Computed values

HfZrS4 (P2/m), sheet, 2 layers
functional: HSE06@PBE
CBM depth below vacuum: 4.9 eV

wurtzite InN (P63mc), (10-10) surface, 9.2 Å film
functional: DFT (PBEsol)
CBM depth below vacuum: 4.8 eV
experiment: InN (P63mc): electron affinity 5.8 eV

BaZnPF (P4/nmm), (100) surface, 6.3 Å film
functional: vdW-DF2
CBM depth below vacuum: 2.7 eV

In3P2As (Imm2), (010) surface, 19.2 Å film
functional: MS2
CBM depth below vacuum: 4.3 eV